Calculated properties

compound  symmetry  case  method  theoretical electronic band gap [eV]
rhombohedral Li₂YO₆I  R-3, No. 148  at 8 GPa  HSE06 hybrid DFT  5.16